First-principles data

The reaction GaMe3 → GaMe2* + Me* (dissociative adsorption) on adsorbate-free Ru(0001) (cell cross-section 1.01 nm² parallel to the surface) was studied in rev-vdW-DF2//r2SCAN+rVV10 (remark: not checked against measurements; other bonds change too), where its reaction energy with the separated reactants as the zero of energy, to the product equals -2.65 eV.
Within rev-vdW-DF2, the Langmuir–Hinshelwood step MoCl$_5$* + B* → MoCl$_4$* + BCl* on the (110) surface of Mo precovered with 23.2 B per nm² (1.12 nm² of surface per periodic cell) (remark: this method puts whole depositions too far uphill; an adsorbed state may be short-lived) is found to have a surface reaction energy ΔE, each adsorbate in its own cell of -3.08 eV.
the reaction CH$_2$* + O* → CH* + OH* on the Cu(111) surface was studied in RPBE//rev-vdW-DF2 (remark: not checked against measurements), where its surface reaction energy ΔE, each adsorbate in its own cell equals -0.13 eV.
the dissociation step Al(C5H7O2)* → Al* + C5H7O2* (C5H7O2 = acetylacetonate) on Ir(111) (acac: acetylacetonate) was studied in r2SCAN+rVV10//rev-vdW-DF2 (remark: this method puts whole depositions too far uphill), where its surface reaction energy ΔE, each adsorbate in its own cell equals 1.45 eV.
The reaction O-H* + HfCp(NMe2)3 → O-Hf(C5H5)(NMe2)2* + HNMe2 (HfCp(NMe2)3 = (cyclopentadienyl)tris(dimethylamido)hafnium) at a full inhibitor layer of butyltrihydroxysilane (bound by Si(nBu)(OH)3 + H* → SiC4H11O2* + H2O; 2.8 per nm²) on OH-terminated amorphous SiO$_2$ (4.1 OH nm⁻²) (cell footprint 1.45 nm²) was studied in r2SCAN+rVV10 (remark: not checked against measurements; one patch of a glass that a learned potential made; the slab has a lower form), where its ΔE$_r$ for forming the adsorbed products from the non-interacting reactants equals 0.05 eV.
The reaction Mo(cht)(CO)3 → Mo(cht)(CO)2* + CO (Mo(cht)(CO)3 = tricarbonyl(cycloheptatriene)molybdenum) on β-Si3N4(0001) with 6.0 OH and 6.0 NH per nm² (1.50 nm² cell) was studied in optB88-vdW//r2SCAN+rVV10 (remark: not checked against measurements; the slab has a lower form), where its ΔE$_r$ for forming the adsorbed products from the non-interacting reactants equals 0.27 eV, its reaction energy including product desorption, relative to the separated reactants equals 0.50 eV and its energy required to desorb the gaseous product equals 0.22 eV.
Within RPBE//rev-vdW-DF2, AlH$_2$Cl(ads) → AlH$_2$(ads) + Cl(ads) on CoAl(110) with mixed Al/Co termination (remark: this method puts whole depositions too far uphill) is found to have a surface reaction energy ΔE, each adsorbate in its own cell of 0.76 eV.
Within RPBE//rev-vdW-DF2, the reaction Mo(CH3C(CH2)(CH3)N)((CH3)3CN)(N(CH3)2)2* → Mo((CH3)3CN)(N(CH3)2)2* + CH3C(CH2)(CH3)N* on Si-terminated Mo3Si(110) (remark: this method puts whole depositions too far uphill) is found to have a surface reaction energy ΔE, each adsorbate in its own cell of -0.92 eV.